First-principles data

We ran r²SCAN on niobium vanadium oxide (NbVO5) in Pnma, orthorhombic and found that its shear modulus is 43 GPa and its Young's modulus is 115 GPa.
We ran r²SCAN on manganese iridium oxide (MnIrO4) in Cmmm, orthorhombic and found that its shear modulus is 79 GPa and its Young's modulus is 213 GPa.
We ran r²SCAN on Nb5Sb4 in I4/m and found that its shear modulus is 51 GPa and its Young's modulus is 132 GPa.
When Mg2Zr5O12 in P-1 is calculated with r²SCAN, the shear modulus is 76 GPa and the Young's modulus is 200 GPa.